We ran RPBE//r2SCAN+rVV10 on the reaction O-AlH2(NEtMe2)* + H2O → O-AlH(OH)(NEtMe2)* + H2 (co-reactant's ligand exchange; following O-H* + AlH3(NEtMe2) → O-AlH2(NEtMe2)* + H2; the grafted Al is bonded to one O of the surface) on hydroxylated α-cristobalite SiO2(101) (single silanols, 4.9 OH/nm²) (in-plane supercell area of 1.63 nm²) (remark: not checked against measurements) and found that its E_ads before reaction (negative = bound) is -0.39 eV, its final-state energy with the by-product desorbed, referenced to the isolated reactants is -1.23 eV, its energy of the adsorbed products relative to the separated reactants, prior to desorption is -1.22 eV and its desorption energy of the gas-phase product is 0.00 eV.

We ran DD-r2SCAN on the complex formed by a B-for-Al substitution and a Hf-for-Al substitution (B_Al–Hf_Al) in wurtzite AlN (ground-state structure at each charge state q) (remark: the spin is unsure; not checked against measurements) and found that its acceptor ionization energy (-1/0) is 5.64 eV, its pressure coefficient of the (0/-1) charge transition level with respect to the valence band edge is 44 meV/GPa and its d(EC − ET)/dp, 0/-1 level is 0 meV/GPa.

When the complex formed by a Sr-for-Hf substitution and a W-for-Hf substitution (Sr_Hf–W_Hf) in hafnium zirconium oxide (HfZrO4) in Pc, no. 7 (polar orthorhombic phase, Hf and Zr in alternate (001) planes, charge +1, spin 1/2, about C1 symmetry, nucleus: Hf with 7 O at 2.03 to 2.27 Å, 2.08 Å from the atom with the most spin) is calculated with DD-PBE0 on HSE06 geometries (remark: this charge is never the stable one; the isotropic part lacks core polarization), the ¹⁷⁷Hf isotropic hyperfine parameter a_iso is -24.4 MHz and the ¹⁷⁷Hf dipolar HFC A_dip (A∥ = A_iso + 2A_dip) is -0.80 MHz.

We ran r2SCAN+rVV10 on rev-vdW-DF2 geometries on an ordered monolayer of the sulfonic acid C6H6O3S (R-SO3H → RSO3* + ½ H2, R = phenyl) on bare Au(111) (remark: this kind of calculation missed its lab check; without the herringbone reconstruction) and found that its surface coverage that minimizes the energy per molecule (out of 3.43, 3.92 and 4.58) is 4.58 molecules/nm².

We ran DFT-r2SCAN on P on In's site near the interface of pseudomorphic In0.5Ga0.5As on InP(001) (1.0 Å into the InP from interface 1, at a site bonded to 2 As + 2 P) (remark: one site in one model; shallow levels aren't counted) and found that its charge state with minimum formation energy at the In0.5Ga0.5As VBM is 2 e and its thermodynamically stable charge state at EF = E_CBM in In0.5Ga0.5As is 1 e.

When a Sb-for-Si substitution (Sb_Si) in palladium silicide (Pd2Si) in P-62m, no. 189 (most favorable crystallographically distinct site) is calculated with DFT-r2SCAN (remark: not checked against measurements), the solution energy of Sb relative to bulk Sb and bulk Si is 0.75 eV.

We ran rev-vdW-DF2 with HSE06 band edges on interstitial Au in MgZn3Se4 in P-43m (an ordered alloy, with the pure elements as reservoirs) (remark: a lower state may be missing; not checked against measurements) and found that its defect formation energy at mid-gap is 1.90 eV and its equilibrium charge state for a mid-gap Fermi level is 1 e.

When a Co-for-Y substitution (Co_Y) in C-type Y2O3 (ground-state structure at each charge state q) is calculated with DFT-HSE06 (remark: the supercell may bias an open shell's anisotropy; not checked against measurements), the minimum dE_f/dε over defect orientations for biaxial tensile strain in the (001) plane, q = -2, EF at the VBM is -55 meV/%, the maximum dE_f/dε over defect orientations for biaxial tensile strain in the (001) plane, q = -2, EF at the VBM is -25 meV/%, the lowest slope of formation energy vs. tensile strain among defect orientations, uniaxial stress along [110], charge -2, Fermi level at the valence band maximum is -45 meV/% and the max. dE_f/dε over orientations (uniaxial stress ∥ [110], tensile ε > 0, q = -2, EF = E_VBM) is 14 meV/%.

We ran DD-PBE0 on HSE06 geometries on a vacancy of Si in ZrSiO4 in I41/amd (charge 0, spin 1, about C1 symmetry, nucleus: O with 2 Zr at 1.97 Å, 2.44 Å from the atom with the most spin) (remark: a lower, rearranged state exists; the state is in doubt) and found that its ¹⁷O A_iso is -4.88 MHz, its anisotropic ¹⁷O hyperfine coupling constant b (A∥ = a + 2b) is -3.23 MHz, its ¹⁷O CQ is -0.84 MHz and its Voronoi spin population of the atom is 0.037 electrons.

When an N atom (in C8H26N4Zr; bonded to H, 2 C and Zr; donating an H bond to O; one of 2 alike) of reacted Zr(NMe2)4 (turned into C8H26N4Zr (with H2 from the slab, on O)) on hydroxylated m-HfO2(001) at a bridging OH coverage of 7.6 nm⁻² (coverage = 0.95/nm2) is calculated with r2SCAN ΔSCF on r2SCAN+rVV10 geometries (remark: not checked against measurements; other products may be lower), the N 1s XPS chemical shift referenced to nitrogen bonded to 2 C and Zr in gaseous tetrakis(dimethylamido)zirconium(IV) is 1.69 eV, the nitrogen 1s binding-energy shift due to initial-state effects, relative to N bonded to 2 C and Zr in an isolated TDMAZr molecule is 2.13 eV and the relaxation contribution to the N 1s BE shift relative to N bonded to 2 C and Zr in the free Zr(NMe2)4 molecule is -0.44 eV.

When the reactant complex of the gas-phase ligand exchange Ru(CH2CHCH2)2(cod) + Al(CH3)3 → Ru(CH2CHCH2)(CH3)(cod) + Al(CH2CHCH2)(CH3)2 (singlet; cod: 1,5-cyclooctadiene) is calculated with ωB97M-V//ωB97X-D3(BJ) (remark: not checked against measurements), the enthalpy minus the summed enthalpies of the isolated reactants, all at 298 K is -34.8 kJ/mol.

When an O atom (bonded to 4 Zn; 3.07 Å from the defect) at interstitial H (charge +1; as a hydroxyl; nearest metals Zn at 2.5 Å, Zn at 2.5 Å, Zn at 2.6 Å, In at 2.7 Å and In at 3.2 Å) in In-Ga-Zn oxide (amorphous, 2:1:3 metal atomic ratio) is calculated with DFT-r2SCAN (remark: such values missed their lab check; a learned potential made the glass; includes a lasting rearrangement of the glass), the nuclear quadrupole coupling constant C_Q of ¹⁷O is 2.16 MHz and the asymmetry ηQ of the quadrupole coupling tensor is 0.74.

We ran RPBE on rescaled rev-vdW-DF2 geometries on outward diffusion of F at the Si/Ti-terminated C54-TiSi2(131) surface (axes a < b < c, the most weakly bound atom of an adsorbed layer of 5.4 F atoms/nm² (4 per cell), with the others left on the surface, from its most stable site up to 2.15 Å deep to that on the surface) (remark: not checked against measurements; the saddle leads to a state with a displaced host atom) and found that its overall activation barrier Ea (not ZPE-corrected) is 0.05 eV.

We ran r2SCAN+rVV10 on one CO molecule in As2Se3 (amorphous) (at the saddle point of the hop through one cell's limiting aperture, centered 2.24 Å from the closest atom of the undeformed glass, nearest contact C–As 2.77 Å) (remark: a learned potential made the glass; one of the path's saddles is unconfirmed, so the barrier may be too low; a lower path may be missing) and found that its harmonic vibrational frequency of the guest's highest mode with the glass atoms frozen is 2090 1/cm, its 2nd highest harmonic normal-mode frequency of the gas species with the glass network fixed is 230 1/cm, its harmonic wavenumber ν̃ of the 3rd highest guest mode in a rigid glass matrix is 150 1/cm, its 4th highest harmonic vibrational wavenumber of the guest in the rigid glass is 120 1/cm and its 5th highest harmonic vibrational wavenumber of the guest in the rigid glass is 100 1/cm.

We ran RPBE//rev-vdW-DF2 on surface-bound AlCl2F on aluminum-terminated NiAl(100) (remark: the same calculation in rev-vdW-DF2 missed its lab check on binding energies) and found that its Gibbs free energy change on adsorption (harmonic) at 200 °C and 10 Pa is -0.68 eV, its Gibbs free energy change on adsorption (harmonic) at 300 °C and 10 Pa is -0.42 eV and its Gibbs free energy change on adsorption (harmonic) at 400 °C and 10 Pa is -0.17 eV.

When a neutral Si vacancy in MoSi2 in I4/mmm (removed Si referred to the pure element) is calculated with r2SCAN+rVV10 on rescaled r2SCAN geometries (remark: not checked against measurements; vacancy energies converge slowly with the cell's size in this crystal), the formation enthalpy is 2.50 eV.

When an N vacancy with added F near the interface of Al2O3 on GaN(0001) (6.2 Å into the GaN from interface 2, the N face, (000-1), of GaN against Al2O3) is calculated with DFT-HSE06 (remark: one site in one model; not checked against measurements), the passivation energy referenced to molecular F2 (negative = exothermic, EF at mid-gap of GaN) is -4.18 eV and the passivation reaction energy (negative if exothermic) from HF, releasing 1/2 H2, Fermi level at mid-gap of GaN is -1.28 eV.

We ran dielectric-dependent r2SCAN hybrid on r2SCAN geometries on As on Si's site at the C core of the 90° Shockley partial in SiC in F-43m (Burgers vector 1/6⟨112⟩, line along ⟨110⟩, glide plane (111), core structure: glide set, with the double-period reconstruction, one defect per 12.3 Å of line) (remark: the same calculation in r2SCAN missed its lab check in Si) and found that its defect–dislocation binding energy for q = +1, positive for attraction is 0.25 eV.

When TaBr5(ads) → TaBr4(ads) + Br(ads) on Si-terminated TaSi2(10-12), CH3-precovered at 6.5 nm⁻² (in-plane cell area 1.53 nm²) is calculated with rev-vdW-DF2 (remark: this method missed its lab check on clean surfaces' barriers; the saddle has no imaginary mode on a rigid slab; the surface itself rearranges; the layer rearranges into a higher form than its reference, and a lower one may exist; getting through the layer probably has a higher barrier; it binds differently on the clean surface), the change in transition-state energy from the clean surface, with both energies relative to the gas is 1.67 eV.

We ran DFT-r2SCAN on the complex formed by a Ca-for-Zr substitution and a Si-for-Zr substitution (Ca_Zr–Si_Zr) in monoclinic ZrO2 (charge -2, C1 symmetry, local vibrational mode: the 2nd highest of 3) (remark: its lab check passed, but had no case like this) and found that its harmonic vibrational frequency is 871 1/cm, its ω_harm (defect ²⁸Si → ³⁰Si) is 864 1/cm and its ω_harm (¹⁶O→¹⁸O, one O at 1.66 Å from defect Si) is 853 1/cm.

We ran RPBE on an individual Mo adatom on Co(0001) in the presence of 0.25 ML of coadsorbed C (remark: the adatom is metastable, as it's lower once it enters or rearranges the surface; the added element's arrangement is assumed) and found that its adatom height at the lowest-energy site, relative to the outermost atom of the clean surface is 1.05 angstrom and its size of the adatom's Hirshfeld spin moment at its lowest-energy binding site is 0.46 Bohr magnetons.

We ran HISS + one-dimensional multiphonon theory with HSE06 coupling on N on O's site next to a vacancy of O in bixbyite In2O3 in Ia-3 (net spin 1 μB at charge +2 and 0 μB at charge +1, in a metastable form at charge +1) (remark: one charge is never the lowest (negative U); depends on where the coupling is taken; such values missed their lab check badly, and real capture can be far faster) and found that its electron trapping cross-section at 300 K, direct multiphonon mechanism, trap charge +2 before capture is 8.7e-15 cm².

We ran rev-vdW-DF2 on the reaction AlH(CH3)2* → Al(CH3)2* + H* on Al/Sc-terminated Al3Sc(111) precovered with 2.5 (MeCp) per nm² (in-plane cell area 2.03 nm²) (remark: this method missed its lab check on clean surfaces' barriers; the surface itself rearranges; the layer rearranges into a higher form than its reference, and a lower one may exist; may include a further rebuilding of the surface) and found that its forward barrier Ea,fwd, referenced to the adsorbed reactant is 0.27 eV, its ETS − E(separately adsorbed products) is 0.41 eV and its saddle-point energy with respect to the gaseous reactant is -0.95 eV.

When splitting of an adsorbed CH species into atomic C and atomic H, both adsorbed on Rh(100) is calculated with RPBE//rev-vdW-DF2 (remark: not checked against measurements), the ΔrE for separately adsorbed species is -0.11 eV.